Simulation summary

OH-terminated amorphous HfO2 (6.7 OH nm⁻²), reaction [C6H6N]* + LaCp3 → C5H5* + [C6H6N]La(C5H5)2 (LaCp3 = tris(cyclopentadienyl)lanthanum) at a full inhibitor layer of aniline (bound by aniline + OH* → C6H6N* + H2O; 4.2 per nm²), 1.19 nm² cell by r2SCAN+rVV10 (remark: not checked against measurements; one patch of a glass that a learned potential made) -> energy of the adsorbed products relative to the separated reactants 0.43 eV, reaction energy from the separated reactants to the separated products 1.89 eV